DFT results

Within r²SCAN, monoclinic Fe₂K₆O₅ (Cm) is found to have a CBM effective mass of 0.94 m0.
Within GGA-PBEsol, tetragonal GaMnGe (P4/nmm) (spins ferromagnetic) is found to have a D(E) averaged from about 0.4 eV below to about 0.4 eV above E_F of 0.582 states/eV per atom, a spin polarization near E_F of -41.61 % and a maximum site-projected spin moment of 1.704 μ_B. As measured, GaMnGe (Cu2Sb type, P4/nmm) has an ordered moment of 1.66 μB (for Mn, M(I) site).
Within TASK, LiNbO3-type zinc metagermanate (R3c) is found to have a CBM effective mass of 0.29 m0.
tetragonal InCu₄Mg₃ (I4/mmm) was studied in GGA-PBEsol, where its cell volume per atom equals 15.2 Å^3/atom.
Hf2ZrO (Cc) was studied in HISS, where its cell volume per atom equals 17.4 Å^3/atom.
C7H6As2 (P21) was studied in MS0 (remark: doubtful: it includes the strain energy of another functional's geometry), where its formation energy equals 0.06 eV per atom.
rhombohedral CrB₃ (R3̄m) was studied in r²SCAN, where its formation energy equals -0.23 eV per atom.
Within HSE, In5AsSb4 (R-3m) (at 6 GPa) is found to have a D(E) averaged from about 0.2 eV below to about 0.2 eV above E_F of 0.459 states/eV per atom.